| compound | space group | theory | remark | top optical phonon [cm⁻¹] |
|---|---|---|---|---|
| Pd5Zn4Al | P4/mmm, #123 | PET-OMat-S (machine-learned potential) | without LO-TO splitting | 275 |
| ZrTa4C5 | I4/mmm, #139 | PET-OMAD-S (machine-learned potential) | without LO-TO splitting | 651 |
| BaMgZn2Ga2 | P-3m1, #164 | PBEsol | without LO-TO splitting | 212 |
| HfMn2P2 | I4/mmm, #139 | PET-OMat-S (machine-learned potential) | without LO-TO splitting | 452 |
| Ba2IrO6 | Fm-3m | PBEsol | without LO-TO splitting | 736 |
| GaBiO4 | Cmmm, #65 | PBEsol | without LO-TO splitting | 675 |
| VHfTaO6 | P42nm, #102 | CHGNet 0.3.0 (machine-learned potential) | without LO-TO splitting | 778 |
| In4AlP4Sb | I-4m2, #119 | PBEsol | without LO-TO splitting | 387 |
| TlCrVI6 | P312, #149 | PBEsol | without LO-TO splitting | 221 |
| CoRuP2 | P21/m, #11 | MACE-MPA-0 (machine-learned potential) | without LO-TO splitting | 409 |
| FrAt (francium astatide) | Pm-3m, #221 | PET-MAD-S 1.6 (machine-learned potential) | without LO-TO splitting | 32 |
| SrCaNI | R-3m | PBEsol | without LO-TO splitting | 438 |
| MgGdAg | P-62m, #189 | r2SCAN | not the ground state; doubtful: it relaxed to a cell whose proportions differ from the given one's by over 8%; without LO-TO splitting | 255 |
| ScBr2I | C2/m, #12 | rVV10 | without LO-TO splitting | 271 |
| AgIn2PSe2 | I-4m2, #119 | MACE-MPA-0 (machine-learned potential) | without LO-TO splitting | 298 |
| Mn3Sb2 | R-3m, #166 | SevenNet-l3i5 (machine-learned potential) | without LO-TO splitting | 344 |